First-principles data

trigonal HfMoCN [P3m1, no. 156], in the unit cell of NbMoCN
functional: r2SCAN
density of states within about 0.2 eV of the Fermi energy: 0.318 states/eV per atom

CaPdP [P63/mmc], -2% biaxial strain in the (10-10) plane
functional: PBEsol
theoretical band gap: 0.00 eV

monoclinic IrCo2AgAl4 [C2/m, no. 12], atomic ordering with C2/m symmetry
functional: BEEF-vdW
remark: doubtful: it includes the strain energy of another functional's geometry
E_f: -0.45 eV atom⁻¹

rhombohedral Ta3Ru4Zn [R-3m, no. 166]
functional: HSE06
V/N: 15.0 Å3/atom